[r2SCAN+U] Sr₂Mn(OH)₆ (space group P2₁/c): absolute value of eQV_zz/h at the manganese nucleus = 39.6 MHz, highest pure quadrupole resonance frequency of manganese = 11.0 MHz
[r2SCAN] Ba₃SiO₅ (space group I4/mcm): me* (∥ ab) = 5.9 m_e, electron effective mass me* along the c direction = 0.76 m_e
[r2SCAN shifted to the HSE06 gap] CuNb2O6 (space group Pbcn): lowest photon energy with direct absorption coefficient α_dir ≥ 1 μm⁻¹ = 3.95 eV, calculated absorption onset relative to the band gap = 0.17 eV, lowest photon energy with direct absorption coefficient α_dir ≥ 10 μm⁻¹ = 4.41 eV, direct absorption coefficient at 589 nm = 0.00 per μm, ideal solar cell efficiency η (thickness L = 0.5 μm, direct absorption) = 0.0 %
[r2SCAN] cobalt arsenide (Co₃As) (space group Cmcm): resistivity–mean free path product along the worst axis = 26.3 ×10⁻¹⁶ Ω m², current spin polarisation P = 73 %
[r2SCAN] Nb-In compound Nb₁₃In₂ (space group P-1): avg. Bader vol. (Nb) = 18.0 Å³, avg. Bader vol. (In) = 21.2 Å³
[r2SCAN] La-Fe-Zn compound La₁₂Fe₆Zn (space group Immm): maximum spin moment within an atomic sphere = 2.42 Bohr magnetons
[r2SCAN+U] potassium neptunium chloride (KNpCl₅) (space group C2/c): first-neighbor distance r(Np–Cl) = 2.55 Å, first-neighbor distance r(K–Cl) = 3.14 Å
[r2SCAN+rVV10] La2ZnSb (space group Amm2): 5s-projected electron count per Sb site in the occupied bands = 1.5, antimony 5s band centre (filled states only, Fermi level at zero) = -9.74 eV, 5p-projected electron count per Sb site in the occupied bands = 3.8, antimony 5p band centre (filled states only, Fermi level at zero) = -2.81 eV